First-principles data

Q: What does LDA give for rhombohedral ScSbSe2Te [R3m, No. 160]?
A: The theoretical smallest direct gap is 0.589 eV.

Task: estimate the HSE06@PBE result for 3R-indium monoselenide.
Answer: theoretical smallest direct gap 0.857 eV
Measurements on it find a smallest direct gap of 1.35 eV (rhombohedral).